Formula	Space group	Functional	Remark	Longitudinal sound speed in the polycrystalline material [km/s]	Isotropic aggregate VS [km/s]	Elastic Debye temperature θD [K]
cubic Na9PTe3	Pm-3m	PET-OMat-S (machine-learned potential)	-	3.683	2.084	223.9
tetragonal MnFe2MgN	P4/mmm	DFT (r2SCAN)	doubtful: it relaxed to a cell whose proportions differ from the given one's by over 8%	6.447	3.299	479.9
cubic Ir3Pb7	Im-3m	SevenNet-l3i5 (machine-learned potential)	-	2.676	1.099	127.3
cubic Cs2SiH6	Fm-3m	PET-OMAD-S (machine-learned potential)	-	2.814	1.535	201.2
Mn4Pd8MgGaBi2	C2/m	DFT (r2SCAN)	-	3.835	1.587	209.9
PtCo5	P-62m	DFT-PBEsol	-	5.768	3.076	456.4
cubic MoMnFeGa	F-43m	PET-OMat-S (machine-learned potential)	-	6.256	3.218	461.4
cubic LaCeMn2Al6	Fm-3m	MACE-MPA-0 (machine-learned potential)	-	6.122	3.615	445.6
cubic Li2CaGe	Fm-3m	PET-OMAD-S (machine-learned potential)	-	4.840	2.775	353.3
cubic BaSrHgGe	F-43m	DFT (r2SCAN)	-	3.153	1.865	193.5
cubic Mg4Ir8Al3Si	Pm-3m	DFT-PBEsol	-	5.271	2.968	411.2
tetragonal TaMnNiRh	I-4m2	DFT-PBEsol	-	5.307	2.811	396.2